First-principles data

Formula & Method & Remark & Valence offset (film less substrate) [eV] & Conduction offset (film less substrate) [eV] \\
\hline
cubic CdSe(110) on GdAlO$_3$(100), lattice match 2 & r2SCAN+rVV10 with HSE06 band edges & 4f levels left out & 2.18 & -3.27 \\
CuBSe$_2$(103) on CuGaS$_2$(103) & r2SCAN+rVV10 with HSE06 band edges & - & 0.485 & 0.646 \\
P63/mmc MoSe2(0001) on F-43m AlP(110) & r2SCAN+rVV10 with HSE06 band edges & - & 1.03 & 0.167 \\
YNiSb(110) on t-HfO$_2$(100) & r2SCAN+rVV10 with HSE06 band edges & - & 3.72 & -2.18 \\